Within B3LYP-D4/C-PCM with no outer waters, aqueous [Fe(C10H12N2O8)]²⁻ (distorted octahedral, quintet, ligand bound by 2 amine N and 4 carboxyl O; ligand, in any protonation state: ethylenediaminetetraacetate) is found to have a zero-point energy of 621.7 kJ/mol and a coordination number of Fe of 6.